Computed values

Task: estimate the DFT-PBEsol result for tetragonal Ru₂NiAl₃ (110) (P4/mmm, #123) (d_slab = 8.4 Å).
Answer: density of electronic states g(E) within roughly 0.2 eV on either side of the Fermi level 0.768 states/eV per atom

Task: estimate the r2SCAN+SOC result for orthorhombic RhPt₂B (100) (Pmmn, #59) (d_slab = 5.6 Å) (remark: doubtful: the cells may differ in a second way, such as a distortion that only some of them made, so their differences needn't come from the stated change).
Answer: density of electronic states g(E) within roughly 0.2 eV on either side of the Fermi level 0.775 states/eV per atom

Q: What does DFT-HSE06 give for trigonal Au₆GeBi₂ (0001) (P3̄m1, #164) (d_slab = 17.4 Å)?
A: The density of electronic states g(E) within roughly 0.2 eV on either side of the Fermi level is 0.289 states/eV per atom.

Task: estimate the DFT-HSE06 result for a (110) film of Pt3Pd2 (about 8 Å thick ({100} on the underlying cubic axes)).
Answer: density of electronic states g(E) within roughly 0.2 eV on either side of the Fermi level 0.950 states/eV per atom

Task: estimate the DFT-PBEsol result for rhombohedral Ca₄Ga₂Al (R3̄m, #166).
Answer: density of electronic states g(E) within roughly 0.2 eV on either side of the Fermi level 0.555 states/eV per atom

Q: What does DFT-HSE06 give for rhombohedral Ca₄Ag₂Ga (101̄1) (R3̄m, #166) (d_slab = 4.4 Å)?
A: The density of electronic states g(E) within roughly 0.2 eV on either side of the Fermi level is 0.718 states/eV per atom.

Q: What does DFT-PBEsol give for tetragonal Rh₅Cu (P4/mmm, #123)?
A: The density of electronic states g(E) within roughly 0.2 eV on either side of the Fermi level is 1.303 states/eV per atom.

Task: estimate the DFT-PBEsol result for Ta2NbWC4 (P4mm).
Answer: density of electronic states g(E) within roughly 0.2 eV on either side of the Fermi level 0.351 states/eV per atom, VRH shear modulus G 215.8 GPa, E_VRH 536.9 GPa, elastic stiffness c11 629.6 GPa, elastic stiffness c12 272.6 GPa and elastic stiffness c13 137.5 GPa

Q: What does HISS give for tetragonal HfZr₄Zn₅ (110) (P4/mmm, #123) (d_slab = 9.3 Å)?
A: The density of electronic states g(E) within roughly 0.2 eV on either side of the Fermi level is 0.441 states/eV per atom.

Q: What does DFT-PBEsol give for rhombohedral Ag₅Cu₃ (112̄0) (R3m, #160) (d_slab = 5.6 Å)?
A: The density of electronic states g(E) within roughly 0.2 eV on either side of the Fermi level is 0.350 states/eV per atom.

Q: What does TM give for tetragonal NbNiSi₂ (100) (P4/nmm, #129) (d_slab = 8.9 Å)?
A: The density of electronic states g(E) within roughly 0.2 eV on either side of the Fermi level is 0.849 states/eV per atom, the spin polarisation near the Fermi level is -0.38 % and the largest local magnetic moment (spin contribution) is 0.014 μB.

Q: What does DFT-r2SCAN give for tetragonal Pt₃AuZn₄ (110) (P4/mmm, #123) (d_slab = 4.0 Å)?
A: The density of electronic states g(E) within roughly 0.2 eV on either side of the Fermi level is 0.379 states/eV per atom.

Task: estimate the DFT-r2SCAN result for tetragonal Y₂ZrAs₃ (110) (I4/mmm, #139) (d_slab = 11.3 Å).
Answer: density of electronic states g(E) within roughly 0.2 eV on either side of the Fermi level 0.278 states/eV per atom

Task: estimate the DFT-r2SCAN result for hexagonal Y₃RhAl₃Sn₂ (P6̄2m, #189).
Answer: density of electronic states g(E) within roughly 0.2 eV on either side of the Fermi level 0.271 states/eV per atom

Q: What does DFT-PBEsol give for tetragonal Hf₄FePt (101) (P4/mcc, #124) (d_slab = 8.3 Å)?
A: The density of electronic states g(E) within roughly 0.2 eV on either side of the Fermi level is 1.096 states/eV per atom.

Task: estimate the OFR2 result for a (100)-oriented film of VRh₂ (around 10 angstroms thick, outermost rhodium swapped out for platinum).
Answer: density of electronic states g(E) within roughly 0.2 eV on either side of the Fermi level 1.021 states/eV per atom

Q: What does DFT-HSE06 give for Ti2Nb2CN3 (C2/m)?
A: The density of electronic states g(E) within roughly 0.2 eV on either side of the Fermi level is 0.250 states/eV per atom.

Q: What does DFT-PBEsol give for the (010) surface of Ti2NbSn (Cmcm) (9.6 Å film)?
A: The density of electronic states g(E) within roughly 0.2 eV on either side of the Fermi level is 1.245 states/eV per atom.

Q: What does DFT-HSE06 give for orthorhombic Sr₃InAlSi₂ (100) (Imm2, #44) (d_slab = 8.5 Å)?
A: The density of electronic states g(E) within roughly 0.2 eV on either side of the Fermi level is 0.285 states/eV per atom.

Q: What does rev-vdW-DF2 give for tetragonal FePdP (P4/nmm, #129)?
A: The density of electronic states g(E) within roughly 0.2 eV on either side of the Fermi level is 0.925 states/eV per atom.

Task: estimate the HISS result for RhAuGa3 (C2/m).
Answer: density of electronic states g(E) within roughly 0.2 eV on either side of the Fermi level 0.256 states/eV per atom

Task: estimate the DFT-HSE06 result for a (110)-oriented film of HfZrCSi (ca. 12 Å thick, in the ordered crystal's own setting).
Answer: density of electronic states g(E) within roughly 0.2 eV on either side of the Fermi level 0.158 states/eV per atom

Q: What does r2SCAN+rVV10 give for the (100) surface of TiCuGeSi (P4/nmm) (5.4 Å film)?
A: The density of electronic states g(E) within roughly 0.2 eV on either side of the Fermi level is 0.613 states/eV per atom.

Q: What does BEEF-vdW give for tetragonal Sc₃NiZn₂ (110) (P4/mmm, #123) (d_slab = 9.1 Å)?
A: The density of electronic states g(E) within roughly 0.2 eV on either side of the Fermi level is 0.931 states/eV per atom.